According to G0W0@ωB97X-D3(BJ)//ωB97X-D3(BJ), gaseous RhCp(CO)(OH2) (name: aqua(carbonyl)(cyclopentadienyl)rhodium) (remark: not checked against measurements) has a vertical ionization energy from occupied level 13 (counted from the HOMO, degenerate levels as one) of 16.3 eV, a vertical ionization energy from occupied level 14 (counted from the HOMO, degenerate levels as one) of 17.4 eV, a vertical ionization energy from occupied level 15 (counted from the HOMO, degenerate levels as one) of 17.8 eV, a vertical ionization energy from occupied level 16 (counted from the HOMO, degenerate levels as one) of 17.8 eV, a vertical ionization energy from occupied level 17 (counted from the HOMO, degenerate levels as one) of 17.9 eV and a vertical ionization energy from occupied level 18 (counted from the HOMO, degenerate levels as one) of 20.0 eV.
According to G0W0@ωB97X-D3(BJ)//ωB97X-D3(BJ), gaseous Mn(EtCp) (name: (ethylcyclopentadienyl)manganese) (remark: not checked against measurements) has a vertical ionization energy from occupied level 13 (counted from the HOMO, degenerate levels as one) of 13.0 eV, a vertical ionization energy from occupied level 14 (counted from the HOMO, degenerate levels as one) of 13.2 eV, a vertical ionization energy from occupied level 15 (counted from the HOMO, degenerate levels as one) of 13.3 eV, a vertical ionization energy from occupied level 16 (counted from the HOMO, degenerate levels as one) of 13.6 eV, a vertical ionization energy from occupied level 17 (counted from the HOMO, degenerate levels as one) of 13.6 eV and a vertical ionization energy from occupied level 18 (counted from the HOMO, degenerate levels as one) of 13.7 eV.
According to G0W0@ωB97X-D3(BJ)//ωB97X-D3(BJ), gaseous Ir(PF3)4 (name: tetrakis(trifluorophosphine)iridium) (remark: not checked against measurements) has a vertical ionization energy from occupied level 13 (counted from the HOMO, degenerate levels as one) of 16.1 eV, a vertical ionization energy from occupied level 14 (counted from the HOMO, degenerate levels as one) of 16.5 eV, a vertical ionization energy from occupied level 15 (counted from the HOMO, degenerate levels as one) of 16.7 eV, a vertical ionization energy from occupied level 16 (counted from the HOMO, degenerate levels as one) of 17.7 eV, a vertical ionization energy from occupied level 17 (counted from the HOMO, degenerate levels as one) of 18.9 eV and a vertical ionization energy from occupied level 18 (counted from the HOMO, degenerate levels as one) of 19.6 eV.
At the G0W0@ωB97X-D3(BJ)//ωB97X-D3(BJ) level, gaseous RhCl4 (name: rhodium tetrachloride) (remark: not checked against measurements) shows a vertical ionization energy from occupied level 13 (counted from the HOMO, degenerate levels as one) of 14.9 eV, a vertical ionization energy from occupied level 14 (counted from the HOMO, degenerate levels as one) of 14.9 eV, a vertical ionization energy from occupied level 15 (counted from the HOMO, degenerate levels as one) of 15.2 eV, a vertical ionization energy from occupied level 16 (counted from the HOMO, degenerate levels as one) of 15.2 eV, a vertical ionization energy from occupied level 17 (counted from the HOMO, degenerate levels as one) of 25.1 eV and a vertical ionization energy from occupied level 18 (counted from the HOMO, degenerate levels as one) of 25.5 eV.